DFT results

Crystal; System; Method; Remark; Result
electron-impact fragmentation of Si(OH)4 gas into the positive ion Si(OH)3⁺ and the negative ion OH⁻; -; r2SCAN-D4//ωB97X-D3(BJ); not checked against measurements; thermochemical threshold at 0 K 10.84 eV
gaseous MnI(CO); name: carbonyliodomanganese; ωB97X-D3(BJ); -; "R_Mn–I 2.510 angstrom; R_Mn–C 1.934 angstrom; C–Mn–I angle 180 degrees"
monoclinic (P21/c) ZrO2 with Y on 12.5% of the cation sites and Nb on 12.5% of the cation sites; stress-free, one quasi-random Zr24Y4Nb4O64 cell; DFT-PBEsol; -; "average clamped static dielectric constant 22.1; lowest principal static dielectric constant at constant strain 17.7; median principal value of the static relative permittivity tensor, constant strain 23.1; largest principal static relative permittivity ε^S 25.5"
amorphous SiO2 with 4.1 OH groups/nm²; "C atom (in a molecule with no bond to the surface; bonded to 3 H and C; one of 2 alike) of intact adsorbed SiMe3(NEt2), 0.69 nm⁻² coverage"; r2SCAN on r2SCAN+rVV10 geometries; "one small patch, and a learned potential made the glass; the surface is metastable, as it has a lower form; at best metastable, as a reacted form is lower"; "ground-state partial charge on C from Bader analysis 0.03 e; QTAIM charge of C in the presence of the core hole, including the hole's charge -1.10 e; increase in the adsorbate's Bader electron population with the core hole (an overestimate of the charge transfer) 0.05; range of initial-state C 1s core-level shifts among like atoms (max − min) 0.25 eV"
Rh(111) with 4.0 F per nm² on its terrace; etch step *RhF + *F → RhF2(g) (the Rh is an adatom, and takes F from the terrace), 0.99 nm² cell; rev-vdW-DF2//r2SCAN+rVV10; "not checked against measurements; its electronic state is in doubt; r2SCAN+rVV10's magnetism here may be an artefact"; "ΔEr for forming the adsorbed products, before they desorb -0.31 eV; ΔE_reaction (product adsorbed, most stable form found) -0.44 eV"
zinc-blende Ge0.5Si0.5; F_i, ordered approximant, net defect charge -1 e, e-ph scattering omitted; HSE06 (partly with r2SCAN force constants) + T-matrix and Boltzmann transport; "the same calculation in r2SCAN missed its lab check on dopants that give free carriers; the real, disordered material conducts heat much less well"; "critical defect concentration for a 10% drop in κL at 300 K 1.9e+19 per cm³; critical defect concentration for a 50% drop in κL at 300 K 2.8e+20 per cm³"
Zn-doped Al0.67Sc0.33N in the planar-constrained layered hexagonal phase (12.5% cation substitution, compensating vacancies at 4.17% of N sites); cell and ions relaxed to zero stress, single Al26Sc16Zn6N46 SQS cell; r2SCAN+rVV10; -; "effective coordination number (ECN) of N 4.4; d_mean(N), bond length 2.012 angstrom"
H3O⁺-assisted cleavage of the In–O bond by HF in water for the In(OH)2(H2O)-OIn(OH)2(H2O) cluster model of In2O3; microsolvated by 3 additional H2O, c(preassociated etchant) = 1 mol/L, entering ligand first adds to the metal center; ωB97M-V/SMD//B3LYP-D4; "this method missed its lab check; the metal has fewer neighbors than in many solids, so may react far more easily than its film; the metal may hold too few waters; ωB97M-V's barriers on metals are below measured ones; forms with a further bridge, which can be much lower, were left out"; "gas-phase electronic energy term in the Gibbs free energy barrier ΔG‡ at 25 °C 30.6 kJ mol⁻¹; implicit-solvent correction to the activation free energy at 25 °C 24.0 kJ mol⁻¹; zero-point vibrational energy (ZPVE) contribution to the Gibbs energy of activation at 25 °C 4.7 kJ mol⁻¹; ΔH‡_thermal (25 °C, excl. ZPE) -5.2 kJ mol⁻¹; entropic component of the activation free energy (−TΔS, 25 °C) 10.4 kJ mol⁻¹"
gaseous MoSF⁺; triplet, cation of: fluorosulfidomolybdenum; ωB97M-V//ωB97X-D3(BJ); the singlet is spin-contaminated, so the true gap is probably about twice this; singlet–triplet electronic energy gap (ES − ET) 0.38 eV
oxygen–cadmium neutral-atom pair in isolation; most stable electronic state found within the spin-unrestricted approach; scalar-relativistic r2SCAN; -; "⟨S²⟩ at 1.1 Å 0.00; ⟨S²⟩ at 1.2 Å 0.00; ⟨S²⟩ at 1.3 Å 0.00; ⟨S²⟩ at 1.4 Å 0.00; ⟨S²⟩ at 1.5 Å 0.00; ⟨S²⟩ at 1.6 Å 0.00"
H-covered Si(110); neutral P atom on Si's site, 1.25 nm² cell; r2SCAN+rVV10; this method missed its lab check; "energy change on moving the atom from the sixth layer to the top layer 0.17 eV; E_seg (layer 6 → layer 2), negative if favorable 0.05 eV; segregation energy from the 6th to the 3rd atomic layer, negative if favorable 0.02 eV; fourth-layer segregation energy, referenced to the sixth layer, negative if favourable 0.00 eV; segregation energy from the sixth atomic layer to the top atomic layer, with that site's H gone to the gas as ½ H2 (negative if favourable) -0.87 eV"
amorphous In2O3; reaction In-O + HF → In-F + H-O of one molecule with one In-O bond, at one 2.14 Å bond picked as typical, with the attacked In bonded to 6 O, and the leaving O to 3 In at angles of 100° and 118° to the bond, before the molecule comes; r2SCAN+rVV10; a learned potential made the glass; "net Bader charge of the indium atom under attack 1.94 e; Bader charge of the leaving oxygen -1.28 e"
W(110) (clean surface); "N atom (in H7NSi3; bonded to 3 Si, and to W of the surface) of reacted trisilylamine (split into H8NSi3 (on W) and H (on W)), 0.88 nm⁻² coverage"; PBEsol ΔSCF on r2SCAN+rVV10 geometries; "its lab check passed, but had no case like this; other products may be lower"; N 1s XPS peak position on a Fermi-referenced binding-energy scale calibrated with one measured line 397.58 eV
the reaction SiH3F* → SiH2F* + H* on NbSi2(10-12); -; non-spin-polarized r2SCAN+rVV10//rev-vdW-DF2 in VASP; "the same calculation in rev-vdW-DF2 missed its lab check; these minima needn't be the lowest"; "Ea,fwd (from the adjacent pre-TS minimum) 0.064 eV; Ea,rev from the local minimum directly following the TS 0.315 eV"
the gas-phase ligand exchange SiHCl3 + SiH2I2 → SiCl3I + SiH3I; -; transition-state theory with Eckart tunneling on PW6B95-D3(BJ)//ωB97X-D3(BJ); not checked against measurements; "base-10 logarithm of the limiting high-pressure rate constant k∞ in cm³ molecule⁻¹ s⁻¹ at 100 °C -40.4; base-10 logarithm of the limiting high-pressure rate constant k∞ in cm³ molecule⁻¹ s⁻¹ at 200 °C -35.0; base-10 logarithm of the limiting high-pressure rate constant k∞ in cm³ molecule⁻¹ s⁻¹ at 300 °C -31.5; base-10 logarithm of the limiting high-pressure rate constant k∞ in cm³ molecule⁻¹ s⁻¹ at 400 °C -28.9"
gas-phase fragmentation of AsOF3⁺ to F⁺ and neutral AsOF2; -; ωB97M-V//ωB97X-D3(BJ); not checked against measurements; ΔE_diss(0 K) 9.59 eV
reaction Mo((CH3)3CN)2(N(CH3)2)2* → Mo((CH3)3CN)2(CH3NCH2)(N(CH3)2)* + H* on Mo(110) precovered with 4.6 H per nm²; A = 1.75 nm²; rev-vdW-DF2; this method missed its lab check on clean surfaces' barriers; "activation energy from the adsorbed reactant 0.38 eV; apparent activation barrier, referenced to the gas-phase reactant -4.23 eV; change in transition-state energy from the clean surface, with both energies relative to the gas 0.04 eV"
gas-phase reaction TiCl2(NMe2)2 → TiCl2(NMe2) + NMe2; -; PBE0-D3(BJ); -; "Ti-N internuclear distance to the outgoing ligand in the undissociated reactant 1.851 angstrom; overall Wiberg-Mayer bond order between the leaving ligand and the rest of the complex 1.12; relaxed force constant of the dissociating bond 361 N/m; Q_Bader(L), L = leaving ligand, reactant geometry -0.39 e; non-ZPE-corrected dissociation energy to fragments in their unrelaxed geometries 334 kJ mol⁻¹"
zirconium–mercury neutral-atom pair in isolation; zero of energy at infinitely separated atoms, lowest electronic state obtained; scalar-relativistic LDA; not checked against measurements; "pair potential V(r) at r = 0.35 Å 10732.8 eV; pair potential V(r) at r = 0.4 Å 7387.8 eV; pair potential V(r) at r = 0.45 Å 5168.0 eV; pair potential V(r) at r = 0.5 Å 3676.5 eV; pair potential V(r) at r = 0.6 Å 2004.7 eV; pair potential V(r) at r = 0.7 Å 1171.2 eV"
an O vacancy holding two H in amorphous In-Ga-Zn oxide (In:Ga:Zn = 1:3:6); mean over sites, Fermi level at the conduction band minimum, against ½O2 and ½H2; DFT (r2SCAN); "a learned potential made the glass; not checked against measurements"; "formation energy in charge state +2 2.87 eV; formation energy in charge state 0 3.81 eV"
SiI4* → SiI3* + I* on Ni/Si-terminated NiSi(111); -; harmonic transition-state theory on RPBE//rev-vdW-DF2; the saddle is mainly another motion than the bond's breaking; "log10 of the reverse rate constant in s⁻¹ at 300 °C, per site at unit coverages -2.3; log10 of the reaction probability per incident gas molecule at 300 °C -8.2"
polar o-HfO2 (100) (bulk Pmn2_1, free-standing slab, 7 cation layers); indexing cell: 3.4 × 5.1 × 3.8 Å, adsorbates: none; HSE06 on r2SCAN+rVV10 geometries; "this method missed its lab check; it may have no barrier to the lower form; only metastable; the k-mesh can miss a band edge"; ionization energy from the bulk VBM averaged over both surfaces 6.38 eV
CH3NH2/β-Mo2N(001) (mixed Mo/N termination); -; detailed balance with unit sticking on RPBE//rev-vdW-DF2; the same calculation in rev-vdW-DF2 missed its lab check on binding energies; "desorption rate constant at 200 °C, log10(k/s⁻¹) 9.8; desorption rate constant at 300 °C, log10(k/s⁻¹) 11.0; desorption rate constant at 400 °C, log10(k/s⁻¹) 11.8"
an S vacancy near the interface of h-BN on monolayer MoS2; 1.5 Å into the monolayer MoS2 from interface 1, total charge 0, reaction: the S vacancy + H2 → 2 H on its cations; r2SCAN+rVV10; "one path at one site in one model; may include a change elsewhere in the stack; not checked against measurements"; total-energy change from initial to final state -0.58 eV
Si occupying Ru sites at a symmetric tilt boundary in CsCl-type RuAl (Σ = 5, boundary plane (210), tilt axis [001]); 0.84 solutes per nm² of boundary; r2SCAN + Landauer transport; "this method missed its lab check on pure metals' clean boundaries; may not be converged"; "ΔRA relative to the clean boundary 0.56 fΩ m²; resistance–area product (RA) 2.37 fΩ m²; mean electron reflection probability 76.0 %; area-normalised Landauer conductance, G/A 0.3207 ×10¹⁵ S/m²"
reaction Ni(CO)3(OH2)(g) + e⁻ → Ni(CO)3(g) + H2O⁺(g) + 2e⁻; -; B2GP-PLYP-D3(BJ)//ωB97X-D3(BJ); not checked against measurements; thermochemical threshold at 0 K 12.91 eV
Si(100)-(2×1) slab fully F-capped at the dimers, one F per dimer atom; "etch step (*Ge)SiF3 → *GeF + SiF2(g) (SiF2 leaving; once the site has reacted with 2 F2; Ge in place of three of the site's Si neighbours), cell area 1.18 nm²"; r2SCAN+rVV10; -; zero-point correction to the reaction energy to the separated products -0.10 eV
amorphous indium-gallium oxide (3:1 In:Ga); hydroxyl's O at an O vacancy holding two H (charge +2); HSE06 ΔSCF on r2SCAN geometries; "a learned potential made the glass; without the cell's charged background, about 0.2 eV higher per unit of positive charge; some sites include a lasting rearrangement of the glass"; "O 1s ⟨ΔEb⟩ over 4 sites (zero at the mean O binding energy of the film without defects) 1.74 eV; O 1s BE shift vs. the defect-free film's O mean (lowest of 4 sites) 1.35 eV; highest O 1s core-level shift among 4 sites, relative to the mean O 1s binding energy of the defect-free film 2.42 eV"
As-doped 4H-SiC (P6₃mc, 1.56% of C sites substituted, 7.6×10²⁰ cm⁻³); neutral dopant in a periodic supercell, hexagonal site with 4 Si neighbors, undoped r2SCAN lattice parameters, 3m site symmetry, without SOC; TASK on r2SCAN geometries; "the same calculation in HSE06 missed its lab check; another form is close in energy, and other methods may prefer it; the Fermi level is uncertain"; EF − EV 3.174 eV
gas-phase dissociative electron attachment e⁻ + SiMe3(NHMe) → SiMe2(NHMe)⁻ + CH3; -; r2SCAN-D4//ωB97X-D3(BJ); not checked against measurements; thermochemical threshold at 0 K 2.97 eV
wurtzite AlN co-doped with Zn (33.3% of cation sites) and Ta (16.7% of cation sites); cell and ions relaxed to zero stress, single Al24Zn16Ta8N48 SQS cell; DFT (r2SCAN); functionals disagree widely; "static relative permittivity εr normal to c at constant strain 10.36; εzz (static, z ∥ c) at constant strain 14.95"
gaseous Co(tmeda); name: (tetramethylethylenediamine)cobalt; ωB97M-V//ωB97X-D3(BJ); a ground state's spin is unsure; spin degeneracy of the electronic ground state 4